DFT results

Bi1 Cs1 Na1 Rb1 (P63mc) was studied in r²SCAN+rVV10, where its dNN(Na–Bi) equals 3.36 angstrom, its dNN(Rb–Na) equals 3.87 angstrom and its dNN(Cs–Bi) equals 3.93 angstrom.
B1 Ni2 Rh4 Sn2 (I4/mmm) was studied in r2SCAN, where its ε2 at 0.5 eV excluding the intraband (Drude) term equals 31, its ε2 at 0.75 eV excluding the intraband (Drude) term equals 65, its ε2 at 1 eV excluding the intraband (Drude) term equals 69, its ε2 at 1.25 eV excluding the intraband (Drude) term equals 57, its ε2 at 1.5 eV excluding the intraband (Drude) term equals 38 and its ε2 at 2 eV excluding the intraband (Drude) term equals 24.